Formula; Space group; System; experiment; Theory; Theoretical smallest direct gap [eV]
Ba3B2Sn3O12; #189; cell parameters taken from Ba3B2Ti3O12; -; DSH; 7.024
Ga4CO4; #82; -; -; GW (G0W0@HSE06); 4.337
Ga2Al3As5; I-4m2; -; -; PBEsol+D3(BJ); 1.264
Y2C3N6; #12; -; -; HSE; 3.779
CsLaTe2; R-3m; -; -; rVV10; 1.835
arsenopyrite (FeAsS); -; at a pressure of 3 GPa; FeAsS (P21/c) at ambient pressure: band gap 0.78 eV; TPSSh; 1.542
LuMgNO; #123; -; -; r2SCAN50; 5.028
ordered Cs0.5Rb0.5AlS2; #5; -1% uniaxial strain parallel to [010]; -; N12-SX; 4.570